HSE06 ΔSCF on r²SCAN+rVV10 geometries gives a C atom (in CH3; bonded to 3 H, and to C of the surface) of reacted AlMe3 (split into C2H6Al (on O) and C2H6 (with CH3 from the slab, with no bond to the surface)) on (101) facet of SiO2 in the α-cristobalite phase capped with 4.9 OCH3 per nm² (coverage 0.61 × 10¹⁴ cm⁻²) (remark: not checked against measurements; other products may be lower) a C 1s CLS (reference: C bonded to 3 H and Al in TMAl gas) of -0.33 eV. PBEsol ΔSCF on r²SCAN+rVV10 geometries gives a C atom (in C11H24HfN3; bonded to 3 H and N; one of 6 alike) of reacted HfCp(NMe2)3 (turned into C11H24HfN3 (with H from the slab, on O)) on β-Si3N4(0001) surface with 6.0 OH and 6.0 NH groups per nm² (coverage 0.67 × 10¹⁴ cm⁻²) (remark: not checked against measurements; the surface is metastable, as it has a lower form; other products may be lower) a C 1s core-level shift relative to C bonded to 3 H and one N in gas-phase CpHf(NMe2)3 of -0.05 eV. PBEsol ΔSCF on r²SCAN+rVV10 geometries gives a C atom (in CH3; bonded to 3 H, and to Ge of the surface) of reacted InMe3 (split into C2H6In (on Ge) and CH3 (on Ge)) on H/Ge(100)-(2×1) (1 ML, one H per dimer atom) (coverage 0.78 × 10¹⁴ cm⁻²) (remark: not checked against measurements; other products may be lower) a chemical shift ΔEb of the C 1s core level relative to C with 3 H and one In as bonded neighbours in an isolated In(CH3)3 molecule of -0.41 eV. PBEsol ΔSCF on r²SCAN+rVV10 geometries gives a C atom (bonded to 3 H and C; one of 3 alike) of intact adsorbed AlEt3 on AlN(0001) with 75% NH2 and 25% NH3 on the top-layer Al sites (coverage 1.00 × 10¹⁴ cm⁻²) (remark: not checked against measurements; the slab has an unscreened polarization field) a C 1s chemical shift ΔEb against C with 3 H and one C as neighbours in a free triethylaluminium (TEAl) molecule of -2.13 eV. r²SCAN ΔSCF on r²SCAN+rVV10 geometries predicts that a C atom (bonded to H and 2 C, and to W of the surface) of intact adsorbed ZrCp(NMe2)3 on bare W(110) slab (coverage 0.88 × 10¹⁴ cm⁻²) (remark: not checked against measurements; partly dissociated, with a bond stretched by over 18%) has a core-level C 1s binding-energy shift (relative to C bonded to H, 2 C and Zr in gaseous ZrCp(NMe2)3, after adding the adsorbate-free surface's work function) of -1.03 eV, an initial-state part of the C 1s shift (relative to C bonded to H, 2 C and Zr in gaseous ZrCp(NMe2)3, after adding the adsorbate-free surface's work function) of 1.62 eV and a final-state (screening) part of the C 1s shift (relative to C bonded to H, 2 C and Zr in gaseous ZrCp(NMe2)3, after adding the adsorbate-free surface's work function) of -2.65 eV. all-electron r²SCAN ΔSCF on r²SCAN+rVV10 geometries predicts that a C atom (bonded to 3 H and C; one of 2 alike) of gaseous isopropylamine (iPrNH2) (isolated molecular species) has a C 1s BE shift from C with 4 bonded H neighbors in CH4 vapor of -0.40 eV. RPBE ΔSCF on r²SCAN+rVV10 geometries predicts that a C atom (bonded to H and 2 C; one of 3 alike) of intact adsorbed pyridine on O-covered Ir(111) (0.25 ML, fcc sites, 2×2) (coverage 0.98 × 10¹⁴ cm⁻²) (remark: not checked against measurements; at best metastable, as a reacted form is lower) has a core-level C 1s binding-energy shift (relative to C bonded to H and 2 C in gaseous pyridine, a mean over 3 such atoms, after adding the adsorbate-free surface's work function) of -0.61 eV. r²SCAN ΔSCF on r²SCAN+rVV10 geometries gives a C atom (bonded to 3 H and Si; C-Si 1.87 Å) of intact adsorbed SiMe2(NMe2)2 on am-Al2O3 with a surface F concentration of 7.2 at./nm² (coverage 0.90 × 10¹⁴ cm⁻²) (remark: not checked against measurements; one small patch, and a learned potential made the glass; the surface is metastable, as it has a lower form) a C 1s core-level shift with respect to C bound to 3 H and Si in gaseous bis(dimethylamino)dimethylsilane of 2.14 eV, an initial-state C 1s CLS (ref.: C bonded to 3 H and Si in gas-phase BDMADMS) of 2.81 eV and a C 1s final-state shift referenced to C bonded to 3 H and Si in the free Me2Si(NMe2)2 molecule of -0.67 eV.